Computed values

compound  space group  case  theory  theoretical bandgap [eV]
SrGaAs  P3m1  -  HSE  0.46
tetragonal BaSrO₂  P4/mmm  -  SCAN  2.58
laitakarite (Bi₄Se₃)  R3̄m  -  r2SCAN+rVV10  0.00
rhombohedral PdAu₂Sn₄  R3̄m  under uniaxial strain of +2% in the [0001] direction  optB88-vdW  0.00